Simulation summary

Y2RuPd in Fm-3m, (211) surface; r2SCAN; specific surface energy: 1.55 J/m^2
Cs3Cu4Se4 (0 0 1) in C2/m, no. 12, alternative termination; PBE (remark: perhaps lowered by a distortion); specific surface energy: 0.16 J/m^2
CuAu3 (1 1 1) in Pm-3m, no. 221; PBE; specific surface energy: 0.82 J/m^2
BaNiAs (1 0 1) in Pnma, no. 62, NSP calculation; r2SCAN; specific surface energy: 0.69 J/m^2
CsFe2P2 in I4/mmm, (001) surface, no spin; PBE; specific surface energy: 0.26 J/m^2
ordered Ga0.5Al1.5O3 (01-12) in R3, no. 146; r2SCAN; specific surface energy: 1.85 J/m^2
CaPdH2 (1 0 1) in P4/mmm, no. 123, alternative termination; r2SCAN+rVV10; specific surface energy: 0.91 J/m^2
LiPaO3 in Pm-3m, (210) surface; r2SCAN; specific surface energy: 0.25 J/m^2
Sr2Pt2H (10-11) in P-6m2, no. 187; r2SCAN; specific surface energy: 0.78 J/m^2
RbAu4Sn5 (0001) in P-6m2, no. 187; r2SCAN; specific surface energy: 0.37 J/m^2
ThCr2Si2-type BaPd2As2 in I4/mmm, (101) surface; r2SCAN; specific surface energy: 0.64 J/m^2
BaPd2Ge in Pmmn, (001) surface; r2SCAN; specific surface energy: 0.52 J/m^2
Ba2RuH6 in Fm-3m, (331) surface; r2SCAN+rVV10; specific surface energy: 0.70 J/m^2
PaOs (2 1 1) in Pm-3m, no. 221; PBE; specific surface energy: 1.18 J/m^2
BaCoRuAs2 (0 0 1) in I-4m2, no. 119, different cut, spin-unpolarized; r2SCAN+rVV10; specific surface energy: 1.10 J/m^2
tetragonal germanium monoarsenide (3 0 1); r2SCAN+rVV10; specific surface energy: 0.60 J/m^2